Calculations on LaRh3CdS2 (space group R-3m) with DFT (PBE) yield a crystallographic density D<sub>x</sub> of 7.45 g/cm3, an energy relative to competing phases of 84 meV per atom, an E<sub>coh</sub> of 4.85 eV/atom and a density of states at the Fermi level of 0.36 per eV per atom.

Calculations on BaSrS2 (space group P4/nmm) with r2SCAN+rVV10 yield a theoretical E<sub>gap</sub> of 2.6 eV.

Calculations on Ba<sub>2</sub>AlSbO<sub>6</sub> (space group Fm-3m) with r2SCAN meta-GGA yield a ΔH<sub>f</sub> of -2.7 eV/atom.

Calculations on MnBe<sub>5</sub>P<sub>4</sub> (space group I-4) with r2SCAN+rVV10 yield a crystallographic density D<sub>x</sub> of 2.71 g/cm3, an energy relative to competing phases of 49 meV per atom and an E<sub>coh</sub> of 4.03 eV/atom.

With r2SCAN meta-GGA, we obtain for Ca2PF (space group P21/c) a volume per atom of 20 A^3/atom.

With r2SCAN meta-GGA, we obtain for CuZn<sub>2</sub>GaPo<sub>4</sub> (space group Pmn2<sub>1</sub>) a crystallographic density D<sub>x</sub> of 7.34 g/cm3, an energy relative to competing phases of 42 meV per atom, an E<sub>coh</sub> of 2.49 eV/atom and a density of states at the Fermi level of 0.00 per eV per atom.

With r2SCAN meta-GGA, we obtain for SrPa<sub>2</sub>O<sub>6</sub> (space group Cmmm) a ΔH<sub>f</sub> of -3.8 eV/atom.

Calculations on NaLi(BF4)2 (space group F-43m) with DFT (PBE) yield a crystallographic density D<sub>x</sub> of 2.35 g/cm3, an energy relative to competing phases of 80 meV per atom and an E<sub>coh</sub> of 4.92 eV/atom.

With r2SCAN+U, we obtain for Mn<sub>3</sub>SiO<sub>5</sub> (space group C2/m) a maximum magnetic moment on an individual atom of 4.20 μB, a saturation magnetization of 0.00 T and an energy gain of the FM state over the most stable alternative spin configuration of -59.8 meV per magnetic atom.

Calculations on Cs<sub>2</sub>KSrF<sub>6</sub> (space group Fm-3m) with r2SCAN meta-GGA yield a volume per atom of 22 A^3/atom.

With HSE06 hybrid DFT, we obtain for Mg<sub>2</sub>GeTeBr<sub>4</sub> (space group P-3m1) a theoretical minimum direct energy gap of 1.14 eV.

With PBE0, we obtain for KSbF<sub>6</sub> (space group R-3) a volume per atom of 24 A^3/atom.

With r2SCAN meta-GGA, we obtain for BaMnSbAs (space group Imm2) a maximum magnetic moment on an individual atom of 4.06 μB, a saturation magnetization of 0.00 T and an energy gain of the FM state over the most stable alternative spin configuration of -381 meV per magnetic atom.

With HSEsol, we obtain for RbAuCl<sub>3</sub> (space group C2/m) a ΔH<sub>f</sub> of -1.1 eV/atom.

With r2SCAN meta-GGA, we obtain for TiH (space group P4/nmm) a theoretical E<sub>gap</sub> of 0.0 eV.

Calculations on ScPdIn (space group P-62m) with r2SCAN meta-GGA yield a G of 35 GPa and a Young's modulus (Y) of 95 GPa.